Simulation summary

ωB97M-V//ωB97X-D3(BJ) predicts that the gas-phase dissociation SiH(NHMe)⁺ → Si(NHMe) + H⁺ (remark: not checked against measurements) has a dissociation energy at 0 K of 8.44 eV.